1. hexagonal AlB5N6 (P-6m2), under an applied pressure of 0.5 GPa: LDA computed min. direct gap 3.567 eV
2. rhombohedral bismuth ferrite, (0001)-plane biaxial strain: +3.6%: PBEsol computed min. direct gap 0.889 eV
3. Ge2SSe, ultrathin sheet, under an in-plane biaxial strain of +2%: HSE06@PBE computed min. direct gap 2.237 eV
4. orthorhombic Mo3WS8 (Pmm2), (010)-plane biaxial strain: +0.75%: rev-vdW-DF2 computed min. direct gap 1.452 eV
5. orthorhombic hafnium oxide (Pca21): revPBE computed min. direct gap 4.567 eV [measured: HfO2 (phase not stated): smallest direct gap 5.9 eV]
6. alpha-berlinite aluminum phosphate, ε_[11-20] = -4.5%, uniaxial: HSE06@PBE computed min. direct gap 7.780 eV
7. orthorhombic Cd3F2Br2Cl2 (Fmmm), ε_[010] = -1%, uniaxial: PBEsol computed min. direct gap 2.177 eV
8. tetragonal hafnium germanate (P-421m), (001)-plane biaxial strain: +1.2%: PBE0@PBE computed min. direct gap 4.971 eV
9. tetragonal ZnMgSi2As4 (I-4), ε_[110] = -3.6%, uniaxial: PW91 computed min. direct gap 1.125 eV
10. spinel zirconium(IV) nitride: rev-vdW-DF2 computed min. direct gap 0.698 eV [measured: Zr3N4 (cubic (c-Zr3N4), I-43d): band gap 1.6 eV]
11. orthorhombic aluminum oxychloride (Pmmn): PBE+D3(BJ) computed min. direct gap 5.993 eV
12. K5AgSe3 (P-62m), +1.5% biaxial strain in the (0001) plane, other dimensions held: HSE06@PBE computed min. direct gap 1.927 eV